First-principles data

Calculations on a Ga atom (with a share of the trapped electrons; neighbours O at 1.91, 1.98 and 2.02 Å; nearest metal Ga at 2.65 Å; 1.55 Å from the defect) at an O vacancy holding one H (charge -1; as H on metal; the missing O was bonded to 2 Ga and 1 Zn; nearest metals Ga at 1.5 Å, Ga at 1.5 Å, Zn at 2.1 Å, Zn at 3.5 Å and Zn at 3.6 Å) in amorphous In-Ga-Zn oxide (In:Ga:Zn = 1:4:1) with r2SCAN (remark: not checked against measurements; a learned potential made the glass; metals trap two of the electrons, and in HSE06 such forms are almost never as stable as charge +1; without the cell's charged background, about 0.2 eV higher per unit of positive charge; with the core hole its sign may differ) yield an initial-state Ga 1s binding-energy shift (relative to its element's mean in the defect-free film) of -0.07 eV and an initial-state Ga 1s binding-energy shift (relative to the same atom without the defect) of -0.18 eV. Calculations on substitutional Ti_Al at the coincidence boundary between NiAl (110) and bcc Ta (110) (substitution at the most compressed Al site, one solute atom every 0.70 nm², surface cells coinciding 2:3, rotation angle 0°, Ta strained 0.1%/0.1%) with r2SCAN (remark: not checked against measurements; an idealized interface, with no sites tried inside the Ta) yield a segregation energy from a substitutional site in bulk NiAl (negative if bound) of -0.10 eV. With r2SCAN+rVV10//rev-vdW-DF2, we obtain for Si2H6(ads) → SiH3SiH2(ads) + H(ads) on Mo(321) at a Cl precoverage of 7.2 nm⁻² (A = 1.11 nm²) (remark: the same calculation in rev-vdW-DF2 missed its lab check on clean surfaces' barriers; the layer rearranges into a higher form than its reference, and a lower one may exist; an adsorbate has partly split; an adsorbed state may be short-lived) a reverse activation barrier from the separately adsorbed products of 1.77 eV. With r2SCAN+rVV10, we obtain for a surface Si atom (bonded to 3 N, and to F of the adsorbate; 0.2 Å below the adsorbate-free surface's top heavy atom; one of 2 alike) beside reacted CHF3 (split into CHF (on N) and 2 × F (on Si)) on bare β-Si3N4 (0001) surface (adsorption density 0.67 nm⁻²) (remark: the surface is metastable, as it has a lower form; other products may be lower) a shortest bond length Si-N of 1.63 Å, a longest bond length Si-N of 1.78 Å and a bond length Si-F (to the adsorbate) of 1.59 Å. With r2SCAN+rVV10, we obtain for the reaction O-Hf(NEt2)3* + H → O-Hf(NEt2)2* + HNEt2 (ligand's removal by a hydrogen atom; following O-H* + Hf(NEt2)4 → O-Hf(NEt2)3* + HNEt2; the grafted Hf is bonded to one O and one OH of the surface) on α-cristobalite SiO2(101) with 4.9 single Si-OH groups per nm² (surface supercell of 1.63 nm²) (remark: not checked against measurements) a reaction energy (from the separated reactants to the separated products) of 0.04 eV, a reaction energy (from the separated reactants to the adsorbed products, before desorption) of -0.62 eV and a desorption energy of the gaseous product of 0.66 eV. Calculations on the carbon–strontium complex (C_{O}–Sr_{Hf}) in baddeleyite-type hafnium oxide (charge -1, spin 1/2, on the O site with 3 Hf at a mean 2.08 Å, about C1 symmetry, nucleus: O with 3 Hf at 2.04 to 2.15 Å, 2.71 Å from the atom with the most spin) with DD-PBE0 on HSE06 geometries (remark: the sign means little, as η is near 1) yield a quadrupole coupling eQVzz/h of ¹⁷O of 0.71 MHz. Calculations on a Ga atom (bonded to 4 O; 3.38 Å from the defect) at interstitial H (charge -1; as H on metal; nearest metals Ga at 1.6 Å, Ga at 2.9 Å, In at 2.9 Å, In at 3.0 Å and Ga at 3.2 Å) in amorphous indium gallium oxide with an atomic In:Ga ratio of 3:1 with LAK on r2SCAN geometries (remark: such values missed their lab check; a learned potential made the glass; usually not the lowest form at this charge) yield a quadrupole coupling C_Q of ⁷¹Ga of 24.7 MHz. Calculations on 2H-MoS2 (P63/mmc) with Ti on 4.17% of the Mo sites (7.7×10²⁰ cm⁻³) (bulk layered crystal, periodic array of neutral dopants, at the undoped r2SCAN+rVV10 lattice, no spin-orbit coupling) with HSE06 on r2SCAN+rVV10 geometries (remark: not checked against measurements) yield a shift on doping of the lowest level into which the conduction band edge splits of 0.007 eV, a spectral weight of the lowest level into which the conduction band edge splits of 33 %, a shift on doping of the second-lowest level into which the conduction band edge splits of 0.062 eV, a spectral weight of the second-lowest level into which the conduction band edge splits of 48 %, a shift on doping of the third-lowest level into which the conduction band edge splits of 0.131 eV and a spectral weight of the third-lowest level into which the conduction band edge splits of 14 %.